Simulation summary

SiSn (Pm) was studied in DFT (r2SCAN) (remark: doubtful), where its near-Fermi-level density of states (DOS, window half-width ≈ 0.2 eV) equals 0.044 states/eV per atom.